First-principles data

rhombohedral Ba$_{10}$N$_{5}$IBr$_{4}$ (R-3m, No. 166) by r2SCAN+rVV10 => net moment 0.0 μB per atom